{"compound": "Cl1 F3 H1 Na5", "space_group": "Cm", "method": "r²SCAN", "volume [Å³ per atom]": 14}
{"compound": "C2 Si1 Ti1", "space_group": "Pmc2₁", "system": "Hf_Ti, 1 of 8 replaced", "method": "HSE", "remark": "doubtful: it includes the strain energy of another functional's geometry", "substitution energy [eV]": 0.1}
{"compound": "Ir4 Pt5", "space_group": "I4/mmm", "system": "V_Pt× (next to 4 Ir and 8 Pt), 27-atom simulation cell, Ir-rich chemical potentials", "method": "PET-MAD-S 1.6 (machine-learned potential)", "formation energy [eV]": 1.2}
{"compound": "Ge1 Pd1 Ti1", "space_group": "P6̄2m", "system": "Fe_Pd, 1 of 9 replaced", "method": "HSE12s", "density of states within about 0.4 eV of the Fermi level [states/eV per atom]": 0.340, "spin polarisation near the Fermi level [%]": -7.79, "net spin moment of the cell [μB]": 3.065, "largest spin moment on one atom [μB]": 3.320}
{"compound": "Nb2Fe", "space_group": "I4/mmm", "system": "(100) surface, 6.2 Å film", "method": "r²SCAN+rVV10", "magnetic moment [μB per atom]": 0.7}
{"compound": "RaB2SnO6", "space_group": "R-3", "system": "neutral Sn vacancy, 40-atom cell, from the pure elements", "method": "r²SCAN", "remark": "doubtful: the cell's symmetry or starting geometry may have kept it from a lower structure", "formation energy [eV]": 12.3}
{"compound": "O2 Ru1", "space_group": "Pa3̄", "system": "Al_Ru, 1 of 8 replaced", "method": "optPBE-vdW", "density of states within about 0.4 eV of the Fermi level [states/eV per atom]": 0.607}
{"compound": "ordered Zr₀.₅Ti₀.₅I₂.₅Br₀.₅", "space_group": "Cm", "method": "optB88-vdW", "remark": "doubtful: the k-mesh, or the interpolation on it, may be too coarse", "magnetic moment [μB per atom]": 0.1}
{"compound": "L12 TiAl₃", "system": "Hg_Al, 1 of 24 replaced", "method": "DFT-LDA", "density of states within about 0.4 eV of the Fermi level [states/eV per atom]": 0.546}
{"compound": "Lu1 Na1 S2", "space_group": "R3̄m", "method": "HSE", "theoretical band gap [eV]": 3.3}
{"compound": "Co2Pt", "system": "(001) film, about 11 Å thick, with Rh for the outermost Co", "method": "DFT-LDA", "largest spin moment on one atom [μB]": 1.661}
{"compound": "Sc6AsS5", "space_group": "C2/m", "system": "(010) surface, 5.5 Å film", "method": "GGA-PBEsol", "density of states within about 0.2 eV of the Fermi level [states/eV per atom]": 0.451}
{"compound": "Au4 Mg2 Rh1", "space_group": "I4/mmm", "system": "V_Rh×, supercell size: 28 atoms", "method": "r²SCAN", "density of states within about 0.4 eV of the Fermi level [states/eV per atom]": 0.317}
{"compound": "Nb2GaC MAX phase", "space_group": "P63/mmc", "system": "Se substituting for C, 1 in 8", "method": "r²SCAN+SOC", "density of states within about 0.4 eV of the Fermi level [states/eV per atom]": 0.460}
{"compound": "Ga2 La1 Rh3", "space_group": "P6/mmm", "system": "Hg_Ga, 5.56% Hg-doped", "method": "r²SCAN+SOC", "remark": "doubtful", "density of states within about 0.4 eV of the Fermi level [states/eV per atom]": 0.470}
{"compound": "(010)-oriented O7 Ti2 V2 surface", "space_group": "P1̄", "system": "15.0 Å thin film", "method": "HSE", "remark": "doubtful: the cells may be in different spin or electronic states, so their differences needn't come from the stated change", "largest spin moment on one atom [μB]": 1.602}
{"compound": "Bi2 Ca1 Hf1 O6", "space_group": "R3", "method": "HSE", "theoretical widest gap near the Fermi level [eV]": 4.390, "theoretical gap between filled and empty levels [eV]": 4.390}
{"compound": "YFe4As2", "space_group": "P42/mnm", "system": "Si substituting for As, 1 in 8", "method": "SOGGA", "density of states within about 0.4 eV of the Fermi level [states/eV per atom]": 0.965, "spin polarisation near the Fermi level [%]": -36.33, "largest spin moment on one atom [μB]": 2.288}
{"compound": "In2AlAs3", "space_group": "P-3m1", "system": "(10-10) surface, 16.9 Å film", "method": "HSE", "remark": "doubtful: it includes the strain energy of another functional's geometry", "surface energy [J/m²]": 0.5}
{"compound": "HfTa3Nb2N6", "space_group": "P3m1", "system": "neutral Hf-on-Ta antisite (site 3 of 3), 48-atom cell", "method": "HSE", "density of states within about 0.4 eV of the Fermi level [states/eV per atom]": 0.150}
{"compound": "ZrCuSn", "space_group": "Pnma", "method": "GGA-PBEsol", "density of states within about 0.4 eV of the Fermi level [states/eV per atom]": 0.450}
{"compound": "full-Heusler MnCo₂Si", "system": "Ir_Mn, 1 of 8 replaced", "method": "GAM", "remark": "doubtful: it includes the strain energy of another functional's geometry", "substitution energy [eV]": 1.6}
{"compound": "chalcopyrite CuGaS2", "space_group": "I-42d", "system": "C substituting for S, 1 in 16", "method": "GGA-PBEsol", "substitution energy [eV]": 4.0}
{"compound": "La2 Pd1 Rh1", "space_group": "Pm", "method": "GAM", "remark": "doubtful: it relaxed to a cell whose proportions differ from the given one's by over 8%", "density of states within about 0.4 eV of the Fermi level [states/eV per atom]": 0.860}
{"compound": "(100)-oriented Ni4 Pd1 surface", "space_group": "I4/mmm", "system": "8.9 Å thin film", "method": "HISS", "remark": "doubtful: it includes the strain energy of another functional's geometry", "surface energy [J/m²]": 0.1}
{"compound": "rhombohedral LaGaO₃", "system": "Be_Ga, 1 of 6 replaced", "method": "GGA-PBEsol", "theoretical widest gap near the Fermi level [eV]": 3.524, "theoretical gap between filled and empty levels [eV]": 0.101, "measured": "undoped LaGaO3 (orthorhombic perovskite, Pnma): band gap 4.4 eV"}
{"compound": "Cd1 Hg2 Te3", "space_group": "Cmc2₁", "method": "DFT-LDA", "shear modulus (Hill average) [GPa]": 12.69, "Young's modulus (Hill average) [GPa]": 34.91, "highest zone-centre vibration of the computed cell [cm⁻¹]": 162.2, "Poisson's ratio (Hill average)": 0.376, "longitudinal speed of sound in a polycrystal [km/s]": 2.965, "transverse speed of sound in a polycrystal [km/s]": 1.321}
{"compound": "ordered Sn₀.₄Ge₀.₆", "space_group": "C2/m", "system": "Liᵢ×, 30-atom simulation cell, Ge-rich chemical potentials", "method": "HSE", "remark": "doubtful: it includes the strain energy of another functional's geometry", "formation energy [eV]": 0.2}
{"compound": "Br2 Cl4 Tl2 W1", "space_group": "C2/m", "system": "V_Br×, supercell size: 36 atoms", "method": "r²SCAN", "density of states within about 0.4 eV of the Fermi level [states/eV per atom]": 0.827}
{"compound": "Bi1 In1 Pd2 Ti2", "space_group": "I4̄2d", "method": "SevenNet-0+D3(BJ) (machine-learned potential)", "remark": "without LO-TO splitting", "highest zone-center phonon [cm⁻¹]": 219}
{"compound": "Pb2CdI6", "space_group": "P-31m", "system": "sheet, 1 layer", "method": "PBEsol+D3(BJ)", "ionization energy [eV]": 6.3}
{"compound": "Zr2Ti4NbN7", "space_group": "Immm", "system": "Mn substituting for Ti (site 1 of 2), 25% Mn", "method": "vdW-DF-C09", "density of states within about 0.4 eV of the Fermi level [states/eV per atom]": 0.426, "spin polarisation near the Fermi level [%]": 3.83, "net spin moment of the cell [μB]": 3.763, "largest spin moment on one atom [μB]": 3.616}